AlGeS2 (R-3m, #166) | GGA-PBEsol | elastic tensor component C13: 25.07 GPa | elastic tensor component C33: 223.6 GPa | elastic tensor component C44: 12.18 GPa | unscreened plasma energy averaged over polarisation directions: 4.072 eV | Drude plasma frequency for light polarized in the basal plane: 4.150 eV | free-carrier plasma energy in the c direction: 3.910 eV
MgPb3Sn2Te6 (C2/m, #12) | r2SCAN+rVV10 | average electron effective mass: 0.20 m_0